With r2SCAN+rVV10, we obtain for Ir_4 supported on CH$_3$-passivated Si(111), every top-layer Si atom capped by a single CH$_3$ (lowest-energy structure found, unreacted with the surface) (remark: this method missed its lab check; may include a change of the surface itself; an atom lies within the surface; includes the cost of raising sunken adatoms to the surface; rests on an intact structure that is metastable against reacting with the surface) a binding energy per atom relative to isolated adatoms (positive = bound) of -0.05 eV and a detachment energy of one atom to an isolated adatom of 1.34 eV. With r2SCAN+rVV10, we obtain for a 2-atom Ru cluster on α-cristobalite SiO2(101) with 4.9 F per nm² (lowest form found, unreacted with the surface) (remark: this method missed its lab check; rests on an intact structure that is metastable against reacting with the surface) a binding energy per atom relative to isolated adatoms (positive = bound) of 1.13 eV, a detachment energy of one atom to an isolated adatom of 2.26 eV, an energy per atom relative to the bulk metal of 5.02 eV and a cluster binding energy per atom with respect to atoms in vacuum (> 0 if bound) of 1.65 eV. Calculations on palladium cluster containing 4 atoms, supported on copper(100) (lowest-energy structure found, unreacted with the surface) with PBEsol (remark: the same calculation in r2SCAN+rVV10 missed its lab check; a larger cell may hold a lower, longer shape) yield a binding energy per atom relative to isolated adatoms (positive = bound) of 0.27 eV, a detachment energy of one atom to an isolated adatom of 0.43 eV, an energy per atom relative to the bulk metal of 0.26 eV, a cluster binding energy per atom with respect to atoms in vacuum (> 0 if bound) of 4.19 eV and a fragmentation energy into adsorbed clusters of 2 and 2 atoms of 0.52 eV. With HSE06+D3(BJ)//r2SCAN+rVV10, we obtain for Co_6 on monolayer h-BN (lowest-energy structure found, unreacted with the surface) (remark: the same calculation in r2SCAN+rVV10 missed its lab check; the program warned about an electronic state) a binding energy per atom relative to isolated adatoms (positive = bound) of 1.49 eV, a cluster binding energy per atom with respect to atoms in vacuum (> 0 if bound) of 1.67 eV and a fragmentation energy into adsorbed clusters of 4 and 2 atoms of 2.68 eV. With PBEsol, we obtain for Au_5 cluster on monolayer WSe$_2$ (lowest-energy structure found, unreacted with the surface) (remark: the same calculation in r2SCAN+rVV10 missed its lab check) a binding energy per atom relative to isolated adatoms (positive = bound) of 1.29 eV, a detachment energy of one atom to an isolated adatom of 1.38 eV, an energy per atom relative to the bulk metal of 1.43 eV, a cluster binding energy per atom with respect to atoms in vacuum (> 0 if bound) of 2.30 eV and a fragmentation energy into adsorbed clusters of 3 and 2 atoms of 1.58 eV. With PBEsol, we obtain for a 4-atom Au cluster on Ru(0001), with a full layer of H in fcc hollows (lowest-energy structure found, unreacted with the surface) (remark: the same calculation in r2SCAN+rVV10 missed its lab check; rests on an intact structure that is metastable against reacting with the surface) a binding energy per atom relative to isolated adatoms (positive = bound) of 0.65 eV, a detachment energy of one atom to an isolated adatom of 0.96 eV and a fragmentation energy into adsorbed clusters of 2 and 2 atoms of 2.36 eV. With RPBE, we obtain for Rh_4 on clean W-terminated WC(0001) (lowest-energy structure found, unreacted with the surface) (remark: the same calculation in r2SCAN+rVV10 missed its lab check; a larger cell may hold a lower, longer shape) a binding energy per atom relative to isolated adatoms (positive = bound) of 0.17 eV, a detachment energy of one atom to an isolated adatom of 0.26 eV, an energy per atom relative to the bulk metal of -0.52 eV, a cluster binding energy per atom with respect to atoms in vacuum (> 0 if bound) of 5.51 eV and a fragmentation energy into adsorbed clusters of 2 and 2 atoms of 0.64 eV. With r2SCAN+rVV10, we obtain for a 3-atom Ir cluster on Ag(111) (lowest form found, unreacted with the surface) (remark: this method missed its lab check) a binding energy per atom relative to isolated adatoms (positive = bound) of 1.46 eV, a detachment energy of one atom to an isolated adatom of 2.31 eV, an energy per atom relative to the bulk metal of 2.83 eV and a cluster binding energy per atom with respect to atoms in vacuum (> 0 if bound) of 4.75 eV. With r2SCAN+rVV10, we obtain for Co_6 on clean Ti-terminated TiN(111) (lowest-energy structure found, unreacted with the surface) (remark: this method missed its lab check; the slab's magnetism may be an artefact; a cluster changed between flat and heaped in this method) a binding energy per atom relative to isolated adatoms (positive = bound) of 0.41 eV, a cluster binding energy per atom with respect to atoms in vacuum (> 0 if bound) of 4.58 eV, a fragmentation energy into adsorbed clusters of 4 and 2 atoms of 0.93 eV and a fragmentation energy into adsorbed clusters of 3 and 3 atoms of 0.81 eV. With HSE06+D3(BJ)//r2SCAN+rVV10, we obtain for rhodium cluster (n = 2) on a bare AlN(10$\bar{1}$0) substrate (lowest-energy structure found, unreacted with the surface) (remark: the same calculation in r2SCAN+rVV10 missed its lab check) a binding energy per atom relative to isolated adatoms (positive = bound) of 0.37 eV, a detachment energy of one atom to an isolated adatom of 0.75 eV and a cluster binding energy per atom with respect to atoms in vacuum (> 0 if bound) of 3.56 eV. Calculations on titanium cluster containing 4 atoms, supported on molybdenum(110) (lowest-energy structure found, unreacted with the surface) with PBEsol (remark: the same calculation in r2SCAN+rVV10 missed its lab check) yield a binding energy per atom relative to isolated adatoms (positive = bound) of 0.43 eV, a detachment energy of one atom to an isolated adatom of 0.74 eV, an energy per atom relative to the bulk metal of -0.25 eV, a cluster binding energy per atom with respect to atoms in vacuum (> 0 if bound) of 6.07 eV and a fragmentation energy into adsorbed clusters of 2 and 2 atoms of 0.92 eV. With PBEsol, we obtain for Ti_6 cluster on monolayer WS$_2$ (lowest-energy structure found, unreacted with the surface) (remark: the same calculation in r2SCAN+rVV10 missed its lab check; rests on an intact structure that is metastable against reacting with the surface) a binding energy per atom relative to isolated adatoms (positive = bound) of 1.79 eV, a detachment energy of one atom to an isolated adatom of 2.27 eV, an energy per atom relative to the bulk metal of 1.52 eV, a cluster binding energy per atom with respect to atoms in vacuum (> 0 if bound) of 4.30 eV, a fragmentation energy into adsorbed clusters of 4 and 2 atoms of 2.82 eV and a fragmentation energy into adsorbed clusters of 3 and 3 atoms of 0.48 eV. With PBEsol, we obtain for the Cu4 cluster on a (0001)-oriented α-Al$_2$O$_3$ substrate fluorinated to a surface density of 15.3 bridging F/nm² (lowest-energy structure found, unreacted with the surface) (remark: the same calculation in r2SCAN+rVV10 missed its lab check) a binding energy per atom relative to isolated adatoms (positive = bound) of 1.80 eV, a detachment energy of one atom to an isolated adatom of 2.87 eV, an energy per atom relative to the bulk metal of 2.26 eV, a cluster binding energy per atom with respect to atoms in vacuum (> 0 if bound) of 1.81 eV and a fragmentation energy into adsorbed clusters of 2 and 2 atoms of 2.07 eV. Calculations on silver cluster containing 2 atoms, supported on iridium(111) (lowest-energy structure found, unreacted with the surface) with RPBE (remark: the same calculation in r2SCAN+rVV10 missed its lab check) yield a binding energy per atom relative to isolated adatoms (positive = bound) of 0.00 eV, a detachment energy of one atom to an isolated adatom of 0.01 eV, an energy per atom relative to the bulk metal of -0.03 eV and a cluster binding energy per atom with respect to atoms in vacuum (> 0 if bound) of 2.04 eV. With RPBE, we obtain for manganese cluster containing 3 atoms, supported on tungsten(110) (lowest-energy structure found, unreacted with the surface) (remark: the same calculation in r2SCAN+rVV10 missed its lab check; its magnetic state differs between methods) a binding energy per atom relative to isolated adatoms (positive = bound) of 0.15 eV, a detachment energy of one atom to an isolated adatom of 0.27 eV and a cluster binding energy per atom with respect to atoms in vacuum (> 0 if bound) of 3.20 eV. With rev-vdW-DF2, we obtain for Ni_4 cluster adsorbed on a freestanding MoS$_2$ monolayer with a top-side S vacancy concentration of 1/16 (lowest-energy structure found, unreacted with the surface) (remark: the same calculation in r2SCAN+rVV10 missed its lab check; each separated part has a vacancy of its own) a binding energy per atom relative to isolated adatoms (positive = bound) of -0.57 eV, a detachment energy of one atom to an isolated adatom of -1.04 eV and a fragmentation energy into adsorbed clusters of 2 and 2 atoms of -0.06 eV. With RPBE, we obtain for a 3-atom Co cluster on bare NiAl(110) (lowest form found, unreacted with the surface) (remark: the same calculation in r2SCAN+rVV10 missed its lab check; a cluster changed between flat and heaped in this method) a binding energy per atom relative to isolated adatoms (positive = bound) of 0.23 eV, a detachment energy of one atom to an isolated adatom of 0.56 eV, an energy per atom relative to the bulk metal of 1.17 eV and a cluster binding energy per atom with respect to atoms in vacuum (> 0 if bound) of 3.18 eV. Calculations on a 5-atom Pt cluster on bare cubic TaN(100), distorted (lowest form found, unreacted with the surface) with r2SCAN+rVV10 (remark: this method missed its lab check; the program warned about an electronic state; the slab's magnetism may be an artefact; a soft, vacancy-free slab, unlike the real crystal) yield a binding energy per atom relative to isolated adatoms (positive = bound) of 0.69 eV. Calculations on bismuth cluster containing 2 atoms, supported on tantalum(110) (lowest-energy structure found, unreacted with the surface) with PBEsol (remark: the same calculation in r2SCAN+rVV10 missed its lab check) yield a binding energy per atom relative to isolated adatoms (positive = bound) of 0.06 eV, a detachment energy of one atom to an isolated adatom of 0.11 eV and a cluster binding energy per atom with respect to atoms in vacuum (> 0 if bound) of 4.47 eV. With rev-vdW-DF2, we obtain for a 3-atom Mo cluster on chlorinated monoclinic HfO2(-111), with 2.3 terminal Cl and 6.9 bridging Cl per nm² (lowest-energy structure found, surface reactions included) (remark: the same calculation in r2SCAN+rVV10 missed its lab check; it reacts with the surface, and a lower structure may well be missing) a binding energy per atom relative to isolated adatoms (positive = bound) of 1.39 eV, an energy per atom relative to the bulk metal of 2.93 eV and a cluster binding energy per atom with respect to atoms in vacuum (> 0 if bound) of 3.82 eV. With RPBE, we obtain for In_6 on β-Mo$_2$N-structured tetragonal W$_2$N(001), bare surface (lowest-energy structure found, unreacted with the surface) (remark: the same calculation in r2SCAN+rVV10 missed its lab check; a larger cell may hold a lower, longer shape; the surface is metastable, as it has a lower form) a binding energy per atom relative to isolated adatoms (positive = bound) of -0.04 eV, a detachment energy of one atom to an isolated adatom of -0.26 eV, a cluster binding energy per atom with respect to atoms in vacuum (> 0 if bound) of 2.47 eV, a fragmentation energy into adsorbed clusters of 4 and 2 atoms of -0.01 eV and a fragmentation energy into adsorbed clusters of 3 and 3 atoms of -0.17 eV. With rev-vdW-DF2, we obtain for the Mo_6 cluster on a 1T-HfS$_2$ monolayer (lowest-energy structure found, unreacted with the surface) (remark: the same calculation in r2SCAN+rVV10 missed its lab check; rests on an intact structure that is metastable against reacting with the surface) a binding energy per atom relative to isolated adatoms (positive = bound) of 0.49 eV, a detachment energy of one atom to an isolated adatom of 0.94 eV, an energy per atom relative to the bulk metal of 2.18 eV, a cluster binding energy per atom with respect to atoms in vacuum (> 0 if bound) of 4.58 eV, a fragmentation energy into adsorbed clusters of 4 and 2 atoms of 1.84 eV and a fragmentation energy into adsorbed clusters of 3 and 3 atoms of 2.63 eV. Calculations on iridium cluster (n = 5) on a bare TaC(100) substrate (lowest-energy structure found, unreacted with the surface) with RPBE (remark: the same calculation in r2SCAN+rVV10 missed its lab check; a larger cell may hold a lower, longer shape) yield a binding energy per atom relative to isolated adatoms (positive = bound) of 0.69 eV, a detachment energy of one atom to an isolated adatom of 0.97 eV, an energy per atom relative to the bulk metal of 0.85 eV, a cluster binding energy per atom with respect to atoms in vacuum (> 0 if bound) of 5.68 eV and a fragmentation energy into adsorbed clusters of 3 and 2 atoms of 0.86 eV. Calculations on a cluster of 2 Ru atoms on a 4H-SiC(0001) surface whose top-layer Si atoms are each terminated by a single H (lowest-energy structure found, surface reactions included) with r2SCAN+rVV10 (remark: this method missed its lab check; it reacts with the surface, and a lower structure may well be missing) yield a binding energy per atom relative to isolated adatoms (positive = bound) of 1.12 eV, an energy per atom relative to the bulk metal of 2.48 eV and a cluster binding energy per atom with respect to atoms in vacuum (> 0 if bound) of 4.19 eV.